Calculated properties

Formula, Symmetry, Case, Functional, Remark, Result
Ga2O3 with an amorphous structure, -, "O atom (bonded to 2 Ga; 2.70 Å from the defect) at an O vacancy (charge 0; the missing O was bonded to 3 Ga; nearest metals Ga at 1.6 Å, Ga at 1.6 Å, Ga at 2.7 Å, Ga at 3.1 Å and Ga at 3.6 Å)", DFT (r2SCAN), such values missed their lab check; a learned potential made the glass, quadrupole coupling C_Q of ¹⁷O -5.46 MHz; field-gradient asymmetry η 0.61
bilayer of GaSe-type Ga2SSe (S-Ga-Ga-Se from the bottom) in AbbA BccB stacking, -, "stacking written from the bottom layer up, anion sites capitalized", rev-vdW-DF2 in Quantum ESPRESSO on VASP's geometries, not checked against measurements; a Janus layer's step is sensitive to this code's pseudopotentials, electrostatic potential step (vacuum above minus below) 342.3 mV
single Sr atom on unsupported 1H-phase TaS2 monolayer with one Ta atom removed, -, -, RPBE on rev-vdW-DF2 geometries, the same calculation in r2SCAN+rVV10 missed its lab check, energy relative to an adatom on the pristine sheet (at the transition state for passing through) 0.23 eV
SiH3N(CH3)2 on the Co/Si-terminated (100) surface of CoSi at an initial PF3 coverage of 4.3 nm⁻², -, 1.17 nm² of surface per periodic cell, optB88-vdW//rev-vdW-DF2, the same calculation in rev-vdW-DF2 missed its lab check on clean surfaces; an adsorbed state may be short-lived, adsorption energy (negative if bound) -1.31 eV
Si (elemental silicon), -, "gold at a substitutional site complexed with selenium at a substitutional site, charge +1, spin 1, about C3v symmetry, nucleus: Si with 4 Si at 2.35 to 2.36 Å, 5.92 Å from the atom with the most spin, mean of 6 alike", hybrid DFT (HSE06), the ground state is unsure; the isotropic part lacks core polarization, principal ²⁹Si hyperfine value (smallest in size) -8.43 MHz; principal ²⁹Si hyperfine value (middle in size) -8.73 MHz; principal ²⁹Si hyperfine value (largest in size) -15.6 MHz
α-SnO, P4/nmm, "F on O's site next to interstitial H, charge +2, atom: O with 1 H at 0.99 Å, 3 Sn at 2.26 to 2.39 Å and 1 F at 2.51 Å, 1.0 Å from the defect", PBEsol ΔSCF on r2SCAN geometries, such values missed their lab check, core-level O 1s binding-energy shift (relative to the perfect crystal) 1.66 eV
gas-phase formation of Ta(OOH)Br4 and HBr from TaBr5 and H2O2 by protonolysis, -, -, r2SCAN-D4//ωB97X-D3(BJ), the same calculation in ωB97M-V missed its lab check on transition metals' reaction enthalpies, reaction enthalpy at 298 K -31.7 kJ/mol
first activated complex in the rupture of the Si–N bond of Si(NH2)2(OH)–NHSiH3 (a cluster mimicking silicon nitride) by OH⁻ in aqueous medium, -, "2 further explicit waters, etchant at 1 mol/L, associative path; at this point: Si-O forms and H transfer", ωB97M-V/SMD//B3LYP-D4, -, Si-N Wiberg bond order (bond to the leaving group) 0.69; intrinsic atomic orbital charge on the central Si 1.75 e; intrinsic atomic orbital charge on the leaving N -1.20 e; Si-O Wiberg bond order (forming bond) 0.20
H interstitial at the asymmetric Σ75 (3 -4 0)/(2 -11 10) grain boundary in bcc Mo (52.2°), -, "ML-potential energy ranking 190 of 210 (1 = lowest energy), solute loading 0.67 atoms per nm²", DFT (r2SCAN), not checked against measurements, segregation energy from its most stable site in bulk Mo (negative if bound) -0.07 eV
"Si0.5Ge0.5(100)-(2×1), with one Cl on each dimer atom", -, "etch step (*Ge)(*Si)GeCl2 + Cl(g) → (*Ge)GeCl3 + *Si• (Cl• breaking the Ge-Si back bond, from the Ge side; once the site has reacted with 1 Cl2), at a site where one Ge atom starts bonded to Cl at 2.18, Cl at 2.27, Si at 2.44, Ge at 2.53 Å, 1.22 nm² cell", HSE06-D3(BJ)//r2SCAN+rVV10 with a CCSD(T) cluster correction, not checked against measurements; includes the strain of a crowded layer; one random arrangement of the alloy; the path was followed in a higher electronic state; without the halogen atom's spin-orbit coupling, reaction energy (from the separated reactants to the product) -2.03 eV
clean monoclinic HfO2(001) slab, -, "F atom (bonded to C; F-C 1.43 Å; one of 2 alike) of intact adsorbed hexafluorobutadiene, 0.95 nm⁻² coverage", PBEsol ΔSCF on r2SCAN+rVV10 geometries, "not checked against measurements; the surface is metastable, as it has a lower form; at best metastable, as a reacted form is lower; a bond of the surface opens", "core-level F 1s binding-energy shift (relative to F bonded to C in gaseous C4F6, a mean over 2 such atoms) -2.85 eV"
NbSi2 (niobium disilicide), P6222, diffusion of interstitial tantalum, RPBE on r2SCAN geometries, not checked against measurements, "migration barrier (along [001]) 0.85 eV; migration barrier (in all three dimensions) 1.11 eV; solution energy at the highest saddle (against bulk Ta) 5.44 eV; energy of the true interstitial above the lowest form, where it takes a host atom's site 0.10 eV; migration barrier as a true interstitial, never resting on a host atom's site 0.75 eV"